First-principles data

compound  symmetry  method  energy of formation [eV/atom]
lithium metaantimonate  R-3, no. 148  DFT (r2SCAN)  -1.82
RbSnS3  P-1  r2SCAN+rVV10  -0.84
Lu3Os3Ga8Sb  Pm-3m  r2SCAN0  -0.64
NbTi2Si  Cmcm, no. 63  DFT (r2SCAN)  -0.51